Computed values

Ru substituting for Al at the asymmetric 52.2° grain boundary (3 -4 0)/(2 -11 10) (Σ75) in CsCl-type RuAl, lowest arrangement found, 1.5 antisite atoms per nm² by r2SCAN + Landauer transport (remark: this method missed its lab check on pure metals' clean boundaries; without spin, though a magnetic state lies lower) -> resistance-area product 1.37 fΩ m², average reflection probability R for electrons incident from the (3 -4 0) grain 65.0 %, average reflection probability R for electrons incident from the (2 -11 10) grain 65.1 %, Landauer conductance per unit area 0.4756 ×10¹⁵ S/m²
Si dangling bond back-bonded to three Si atoms near the interface of a Si(001)/SiO2/Al2O3 stack, 0.7 Å into the Si from interface 4, the lower (001) face of Si against SiO2 by hybrid DFT (HSE06) (remark: one site in one model) -> net spin magnetic moment in charge state +1 0.00 Bohr magnetons, nearest-neighbour distance of the Si atom (Si–Si), q = +1 2.282 Å, IAO charge on the silicon atom (q = +1) 0.21 e
yttrium aluminum garnet (Al5Y3O12), Na substituting for Y (NaY) by DD-RSH-CAM -> nearest-neighbor Na-O distance (charge state 0) 2.32 Å, off-center displacement of Na (charge state 0) 0.13 Å, nearest-neighbor Na-O distance (charge state -1) 2.31 Å, off-center displacement of Na (charge state -1) 0.13 Å, nearest-neighbor Na-O distance (charge state -2) 2.39 Å, off-center displacement of Na (charge state -2) 0.00 Å
amorphous Al2O3 surface with an OH density of 7.2 nm⁻², reaction C2F3O2* + H2 → CF3COOH + H* at a full inhibitor layer of CF3COOH (bound by CF3COOH + OH* → C2O2F3* + H2O; 3.6 per nm²), 1.11 nm² cell, gas at 10 Pa by transition-state theory on ωB97M-V//r2SCAN+rVV10 (remark: r2SCAN+rVV10 missed its lab check on layers' densities and losses; one patch of a glass that a learned potential made; the loss may only thin the layer; the slab has a lower form) -> log10 of the net rate per site in s⁻¹ at 150 °C, for this reaction in the absence of competing ones -20.5, log10 of the net rate per site in s⁻¹ at 250 °C, for this reaction in the absence of competing ones -16.0, log10 of the net rate per site in s⁻¹ at 350 °C, for this reaction in the absence of competing ones -13.0, log10 of the net rate per site in s⁻¹ at 450 °C, for this reaction in the absence of competing ones -10.9
one Al adatom at the A step of Ru(0001), the step with a square microfacet by transition-state theory on RPBE with PBEsol's prefactor (remark: the same calculation in r2SCAN+rVV10 missed its lab check on barriers; the prefactor is assumed, and may be tenfold off) -> push-out rate per path for descending the step at 25 °C 71000 s⁻¹, push-out rate per path for descending the step at 100 °C 2.5e+06 s⁻¹, push-out rate per path for descending the step at 250 °C 1.5e+08 s⁻¹, push-out rate per path for descending the step at 400 °C 1.4e+09 s⁻¹
α-GaN, K substituting for Ga (KGa), net spin 1 μB at charge -1 and 0 μB at charge -2 by DD-r2SCAN (remark: such values missed their lab check) -> Eem for electron capture at q = -1 (vertical, if radiative) 1.06 eV, vertical optical ionization energy, electron to the conduction band, initial charge state -2 2.47 eV, vertical transition energy for radiative hole capture, initial charge state -2 1.22 eV, E_abs for hole photoemission to the valence band from q = -1 (vertical) 2.63 eV
ZnGaInO4 (space group P2/m), N substituting for O (NO), Ga and Zn ordered in rows, charge -1, on the O site with 2 Ga at 1.90 Å and 2 Zn at 1.99 to 2.34 Å, atom: Zn with 1 N at 1.93 Å and 4 O at 2.00 to 2.48 Å, 1.9 Å from the defect by PBEsol ΔSCF on r2SCAN geometries (remark: such values missed their lab check, which had only other elements) -> ΔEB(Zn 2p) relative to the perfect crystal -0.70 eV
otherwise clean 1 ML Ge/Si(001)-(2×1), reaction AsH2* → AsH* + H* (decomposition of an adsorbed fragment; the group's H moves to a surface Ge atom that is three or more bonds from its site, and its As atom bonds to a surface Ge atom that is two bonds from its site) at the two atoms of one dimer (Ge-AsH2 and Ge-H), 2.36 nm² cell by rev-vdW-DF2//r2SCAN+rVV10 (remark: r2SCAN+rVV10 missed its lab check on barriers; a lower path may exist; other bonds change too; the saddle covers only part of the step) -> ΔE‡ 1.84 eV
two-atom system of uncharged C and Al in free space, lowest electronic state found, head-on collision, by centre-of-mass energy by scalar-relativistic CCSD(T) (remark: not checked against measurements) -> r_min at 1 eV 1.427 Å, r_min at 3 eV 1.349 Å, r_min at 10 eV 1.184 Å, r_min at 30 eV 0.942 Å, r_min at 100 eV 0.657 Å, r_min at 300 eV 0.458 Å
β-Si3N4 (space group P6_3/m), Fe interstitial defect (Fe_{i}), net spin 3 μB at charge +1 and 2 μB at charge 0 by HISS -> offset ΔQ of the potential energy curve minima for charge states +1 and 0 0.70 amu^½ Å, largest single-atom relaxation between charge states +1 and 0 0.04 Å
reaction of adsorbed Al(CH3)3 with adsorbed MoO2Cl2 to form adsorbed Al(CH3)3Cl and MoO2Cl on Mo(110) by optB88-vdW//rev-vdW-DF2 (remark: this method puts whole depositions too far uphill; a pose with a barely broken bond is lower) -> ΔE_rxn (species adsorbed separately) 0.63 eV
a-In-Ga-O (In:Ga = 1:2) containing an F_i defect, at a site where it rests at charge -1 as a fluoride ion, with F bonded to Ga at 1.94 Å, In at 2.28 Å, Fermi level at the conduction band minimum, against ½F2 by HSE06 (relaxed in HSE06) (remark: a learned potential made the glass; not checked against measurements; one site in one model; includes a lasting rearrangement of the glass) -> charged-state formation energy (q = -1) -3.66 eV
diamond-cubic Ge (space group Fd-3m), substitutional Sb adjacent to substitutional C (SbGe–CGe), at the measured lattice, charge +1 by DFT (r2SCAN) (remark: such values missed their lab check; one k-point can split like atoms by about 0.3 eV) -> initial-state Ge 2p core-level shift (CLS) in binding energy vs. pristine bulk, mean over 3 atoms 2.7 Å from the defect centre 0.64 eV, initial-state Ge 2p core-level shift (CLS) in binding energy vs. pristine bulk, mean over 3 atoms 3.3 Å from the defect centre 0.48 eV, initial-state Ge 2p core-level shift (CLS) in binding energy vs. pristine bulk, mean over 5 atoms 4.0 Å from the defect centre 0.24 eV, initial-state Ge 2p core-level shift (CLS) in binding energy vs. pristine bulk, mean over 3 atoms 4.8 Å from the defect centre 0.18 eV, initial-state Ge 2p core-level shift (CLS) in binding energy vs. pristine bulk, mean over 2 atoms 5.2 Å from the defect centre 0.27 eV
the gas-phase addition MoO2I2 + SiH2Cl2 → MoO(SiH2ClO)ClI2 by transition-state theory with Eckart tunneling on CCSD(T)//ωB97X-D3(BJ) (remark: not checked against measurements; may be far slower at low pressure; its basis overbinds saddles with such heavy atoms, so the barrier is probably too low) -> log10 of the bimolecular rate constant in cm³/(molecule·s) at 100 °C (high-pressure limit) -27.0, log10 of the bimolecular rate constant in cm³/(molecule·s) at 200 °C (high-pressure limit) -24.5, log10 of the bimolecular rate constant in cm³/(molecule·s) at 300 °C (high-pressure limit) -22.9, log10 of the bimolecular rate constant in cm³/(molecule·s) at 400 °C (high-pressure limit) -21.8
gas-phase ion-pair formation e⁻ + tBuCOOH → (CH3)3CCO2⁺ (as loosely held pieces) + H⁻ + e⁻, parent molecule: pivalic acid by ωB97M-V//ωB97X-D3(BJ) (remark: not checked against measurements) -> thermochemical onset at 0 K 9.45 eV
the Σ11 (77-1)/(-5-57)[1-10] asymmetric tilt grain boundary in diamond-cubic C by DFT (r2SCAN) (remark: a lower structure may exist) -> smallest C-C interatomic spacing 1.44 Å